DFT results

Q: What does r2SCAN+rVV10 give for triclinic Rb7Th2Se8 (space group P-1)?
A: The calculated density is 4.35 g/cm^3 and the cohesive energy is 3.95 eV atom⁻¹.